Compound, System, Functional, Remark, "Core-level C 1s binding energy (from the vacuum level of the adsorbate-free surface, calibrated to one measured line) [eV]"
a-SiO₂ with OH coverage of 4.1 nm⁻², "C atom (in C5H13O2Si; bonded to 3 H and C) of the adsorbed product of the step O-H* + Si(nPr)(OMe)3 → O-Si(nPr)(OMe)2* + MeOH, coverage 0.69 per nm²", HSE06 ΔSCF on r²SCAN+rVV10 geometries, "its lab check passed, but had no case like this; one small patch, and a learned potential made the glass; the surface is metastable, as it has a lower form; the product may have lower forms", 290.72